According to r2SCAN, the (31-1) face of monoclinic Sr<sub>2</sub>FeRuO<sub>6</sub> [C2/m] (remark: may be polar) has a surface energy of 1.34 J/m².

According to r2SCAN, the (10-14) surface of Ba2Sr2MnFeTaWO12 [R3] has a surface energy of 1.08 J/m².

According to r2SCAN, the (331) face of cubic LiBa<sub>2</sub>BrO<sub>6</sub> [Fm-3m] (remark: may be polar) has a surface energy of 0.93 J/m².

According to r²SCAN+rVV10, the (010) face of orthorhombic palladium(II) disulfate (PdS<sub>2</sub>O<sub>7</sub>) [Cmcm] has a surface energy of 0.19 J/m².

At the r2SCAN level, the (001) face of orthorhombic TaCuSi [Pnma] shows a surface energy of 2.48 J/m².

According to r2SCAN, the (112) face of orthorhombic Zr<sub>4</sub>V<sub>3</sub>CrAs<sub>4</sub> [Pmmm] has a surface energy of 1.46 J/m².

At the r²SCAN+rVV10 level, the (010) face of triclinic CuCdNb<sub>4</sub>Br<sub>4</sub>F<sub>24</sub> [P-1] shows a surface energy of 0.15 J/m².

According to r²SCAN+rVV10, the (01-15) surface of CdAlSbSe [R3m] (remark: may be polar) has a surface energy of 0.77 J/m².

At the r2SCAN level, the (112) face of orthorhombic calcium metasilicate (CaSiO<sub>3</sub>) [Imma] shows a surface energy of 1.07 J/m².

At the r2SCAN level, the (100) face of cubic BaCr<sub>2</sub>S<sub>5</sub> [Fd-3m] shows a surface energy of 0.35 J/m².

According to r²SCAN+rVV10, the (11-20) face of trigonal ScZr<sub>2</sub>NbFe<sub>8</sub> [P3m1] has a surface energy of 2.75 J/m².

According to r²SCAN+rVV10, the (10-10) face of trigonal Sc<sub>4</sub>MnCo<sub>6</sub>Si [P-3m1] has a surface energy of 2.20 J/m².